Calculated properties

| Crystal | Space group | Case | Functional | Density of states within about 0.4 eV of the Fermi level [states/eV per atom] |
|---|---|---|---|---|
| rutile IrO2 | - | point defect As_{O}, 1 out of 16 | LDA | 0.465 |
| tetragonal Zr2IrNi3Si4 | P-4m2 | neutral point defect H_{i}, supercell size: 40 atoms | r2SCAN+SOC | 0.387 |
| B2 PdAl | Pm-3m | point defect Pb_{Al}, 1 out of 16 | r2SCAN | 0.325 |
| trigonal Ti2Si2MoC5 | P3m1 | point defect Hf_{Ti} (site 1 of 2), 1 out of 8 | PBEsol | 0.300 |
| tetragonal V2WSi2 | P4/mbm | point defect As_{Si}, 1 out of 12 | HISS | 0.384 |
| SnGe | Cm | neutral Ge vacancy (next to 2 Ge and 2 Sn), 36-atom cell | r2SCAN+SOC | 0.217 |
| tetragonal LaZrPd6 | P4/mmm | neutral point defect Pd_{Zr}, supercell size: 32 atoms | HSE06 | 0.277 |
| hexagonal Ti3Se4 | P63/m | - | MS1 | 0.566 |
| cubic RuRhZnSn | F-43m | point defect Ag_{Zn}, 1 out of 8 | r2SCAN+D3(BJ) | 0.380 |
| trigonal TaPt2S2Se4 | P3m1 | neutral point defect Vac_{Se} (site 1 of 4), supercell size: 36 atoms | rVV10 | 0.387 |
| tetragonal Ba3Pd4Zn4 | I-42m | - | optB88-vdW | 0.558 |
| tetragonal SrPd2Ge2 | I4/mmm | point defect Ba_{Sr}, 1 out of 5 | PBEsol | 0.555 |